DFT results

| crystal | system | theory | remark | thermochemical threshold energy at 0 K [eV] |
|---|---|---|---|---|
| gas-phase dissociative electron attachment e⁻ + Ir(iPr-amd)(C2H4) → Ir(iPr-amd)⁻ (rearranged) + C2H4 | iPr-amd: N,N'-diisopropylacetamidinato | PBE0-D3(BJ)//ωB97X-D3(BJ) | not checked against measurements; includes a large, rough spin-orbit shift; a ground state's spin is unsure | 1.97 |
| gas-phase dissociative electron attachment e⁻ + Zr(OMe)4(OMe2) → Zr(OMe)4⁻ + Me2O | - | ωB97M-V//ωB97X-D3(BJ) | not checked against measurements | 1.00 |